Task: estimate the r²SCAN result for WGeSi(010) (space group Cm) (6.9 Å slab).
Answer: density of states N(E) averaged over approximately EF ± 0.2 eV 0.633 states/eV per atom

Task: estimate the PBE result for PtZnAl4(100) (space group I422) (12.3 Å slab) (remark: doubtful).
Answer: density of states N(E) averaged over approximately EF ± 0.2 eV 0.428 states/eV per atom

Q: What does LDA give for MnFeCo(11-20) (space group P3m1) (3.6 Å slab) (remark: doubtful)?
A: The density of states N(E) averaged over approximately EF ± 0.2 eV is 1.900 states/eV per atom.

Q: What does PBEsol give for SrHfSbBi (space group R3m)?
A: The density of states N(E) averaged over approximately EF ± 0.2 eV is 0.243 states/eV per atom and the mean magnitude of the group velocity on the Fermi surface is 6.098 10⁵ m/s.

Q: What does r²SCAN give for NbZrN2(11-20) (space group P-6m2) (4.6 Å slab)?
A: The density of states N(E) averaged over approximately EF ± 0.2 eV is 0.730 states/eV per atom.

Q: What does PBEsol give for PdAuCuSn2(11-20) (space group P3m1) (8.9 Å slab)?
A: The density of states N(E) averaged over approximately EF ± 0.2 eV is 0.463 states/eV per atom.

Task: estimate the PBEsol result for WC-type MoN(11-20) (5.7 Å slab).
Answer: density of states N(E) averaged over approximately EF ± 0.2 eV 0.455 states/eV per atom

Q: What does PBE give for a thin film exposing the (110) face of Mn2PdNi (thickness t ≈ 8 Å (ordered-cell indices))?
A: The density of states N(E) averaged over approximately EF ± 0.2 eV is 0.555 states/eV per atom, the spin polarisation near the Fermi level is -23.98 % and the max. atomic spin moment ms is 3.866 μ_B.

Task: estimate the revPBE result for CoFe(010) (space group Cmme) (4.0 Å slab).
Answer: density of states N(E) averaged over approximately EF ± 0.2 eV 0.908 states/eV per atom, spin polarisation near the Fermi level -70.53 % and max. atomic spin moment ms 2.831 μ_B

Task: estimate the PBE result for Ta2NbRu3(110) (space group P4/mmm) (6.5 Å slab).
Answer: density of states N(E) averaged over approximately EF ± 0.2 eV 0.768 states/eV per atom

Task: estimate the LDA result for C54-TiSi2(100) (4.8 Å slab).
Answer: density of states N(E) averaged over approximately EF ± 0.2 eV 0.655 states/eV per atom

Q: What does PBEsol give for body-centered cubic Au (remark: doubtful)?
A: The density of states N(E) averaged over approximately EF ± 0.2 eV is 0.281 states/eV per atom.